| Formula | Symmetry | Theory | Remark | Result |
|---|---|---|---|---|
| orthorhombic ordered AlP₀.₂₅As₀.₂₅Sb₀.₅ | No. 25 | MS1 | doubtful | electron effective mass 0.33 m_0 |
| tetragonal AlAgSiTe₄ | No. 82 | r²SCAN | - | electron effective mass 0.49 m_0 |
| rhombohedral KBrCl₂ | No. 166 | HSE06 | - | average volume per atom 41 Å³/atom |
| Y2AgSn | Fm-3m | LDA | - | elastic tensor component C44 43.03 GPa; ν (Hill average) 0.348; polycrystalline longitudinal sound velocity 4.048 km/s; polycrystalline transverse sound velocity 1.953 km/s; Debye temperature from elastic constants 228.7 K |